Formula & System & Theory & Remark & O K-edge absorption onset shift relative to the same atom without the defect [eV] & O K-edge XANES centroid shift (same atom, with defect minus without) [eV] \\
\hline
amorphous InGaZnO4 of low density (5.24 g/cm³) & O atom (of a hydroxyl; neighbours Ga at 2.09 Å (which has 5 O), Ga at 2.10 Å (5 O), Zn at 2.15 Å (4 O); H at 0.968 Å; 0.97 Å from the defect) at interstitial H (charge +1; as a hydroxyl; nearest metals Ga at 2.4 Å, Ga at 2.5 Å, Ga at 2.5 Å, Ga at 2.6 Å and Zn at 2.8 Å) & r²SCAN with half a core hole & such values missed their lab check; a learned potential made the glass & 2.08 & 1.02 \\